FeSnSi (space group I4/mmm) | WC | magnetic moment per atom 0.1 μ_B/atom
Ge2RuNbO6 (space group R3) | HSE06 | magnetic moment per atom 0.1 μ_B/atom
LaTeO3F (space group P-1), -0.5% uniaxial strain along [100] | LDA | theoretical E_gap 3.7 eV
β-MoGe2 (space group I4/mmm) | LDA (remark: without LO-TO splitting) | ω_max(Γ) 269 1/cm
Ag2Al2SeS3 (space group C2) | r2SCAN (remark: doubtful) | direction-averaged hole mass mh (harmonic mean) 1.161 mₑ
corundum-type V2O3 (space group R-3c), (10-10) plane strained biaxially by -3.6% | r2SCAN | theoretical E_gap 0.0 eV [observed: unstrained V2O3 (phase not stated): band gap = 0.66 eV (low-temperature insulating phase)]
D022 TaAl3, +2% biaxial strain in (001), no Poisson relaxation | PBEsol | theoretical E_gap 0.0 eV [observed: unstrained TaAl3 (I4/mmm): band gap = 0 eV (metallic, no gap)]
Cd2La3In (space group P4/mmm) | SevenNet-0 (machine-learned potential) | elastic constant C44 13.36 GPa | Hill-averaged Poisson ratio 0.426
Li2ZnSiTe4 (space group I-42m) | LDA (VWN) | theoretical Eg (direct) 0.873 eV
Cs2SN2 (space group R-3m) | BEEF-vdW | softest optical mode frequency at q = 0 (negative if unstable) 59.86 1/cm
Ta4W2Mo3 (space group P-3m1) | PBEsol | resistivity ρ at 300 K 5 μΩ-cm
LiSrAs (space group P4/nmm) | AFQMC | cohesive energy per atom 3.240 eV atom⁻¹
LuCoIrGe2 (space group I-4m2), (001) plane strained biaxially by +1.5% | HSE06 | density of states N(E) averaged over approximately EF ± 0.2 eV 0.224 states/eV per atom | elastic strain energy 6.208 meV per atom | average in-plane normal stress (+ tensile, − compressive) 4.015 GPa
CsScSe2 (space group R-3m) | LAK | theoretical E_gap 1.8 eV
MgPO3 (space group R-3) | r2SCAN | softest optical mode frequency at q = 0 (negative if unstable) -319.8 1/cm | ⟨ε∞⟩ 4.770 | directionally averaged long-wavelength refractive index 2.184 | refractive index difference ne − no -0.082
WNi3 (space group I4/mmm) | vdW-DF2 | formation energy -0.1 eV atom⁻¹